First-principles data

compound, functional, remark, energy of the substitutional Ge above the most stable state of Ge there [eV], energy of the pair of substitutional Ge and a vacancy on Au sites above the most stable state of Ge there [eV], energy of the Ge interstitial or interstitialcy above the most stable state of Ge there [eV]
Ge diffusion along the Σ9 (221)[1-10] symmetric tilt grain boundary in fcc Au, r2SCAN meta-GGA, this method missed its lab check, 0.00, 0.23, 0.15